Computed values

Calculations on Mn13FeSi2O22 (P-3m1) with r²SCAN+U yield a μ_0M_s of 1.45 T and a spin polarisation at the Fermi level of 100 %.
Calculations on Cs3CuHg2F9 (C2/m) with r²SCAN yield a hole mass along the b-axis of 0.95 m_0 and a mh* at 19° from [10−1] of 1.6 m_0.
Calculations on CaErInCl6 (P-31c) with r²SCAN+rVV10 yield an atomic volume of 30.5 Å3/atom.
Calculations on Rb2PbSbH (P2_1/m) with r²SCAN+rVV10 yield a Rb 4p electron count per atom (filled states) of 6.0, an occupied Rb 4p band centre relative to the VBM of -11.91 eV, a Pb 6s electron count per atom (filled states) of 1.8, an occupied Pb 6s band centre relative to the VBM of -8.15 eV, a Pb 6p electron count per atom (filled states) of 2.3 and a Sb 5s electron count per atom (filled states) of 1.7.